Calculated properties

- SnSi5C4Ge2 (space group Cm), +0.75% biaxial strain in the (010) plane: r2SCAN meta-GGA longest distance from Si to its first shell of neighbours 2.280 Å, strain normal to the (010) plane -0.405 %
- Pb₈C₅Ge₃ (space group Pm), under an applied pressure of 10 GPa: r2SCAN meta-GGA density of states within about 0.4 eV of the Fermi level 0.302 states/eV per atom
- Ga₂Al₂N₃As (space group Pm): DFT (PBEsol) lattice constant a 5.450 Å, lattice constant b 3.334 Å, lattice constant c 5.832 Å, density 4.864 g/cm³, mean distance to the nearest neighbour 1.997 Å, β of the conventional cell 90.61 °
- TiVO4 (space group Pmn21): DFT (PBE) energy of formation -2.63 eV/atom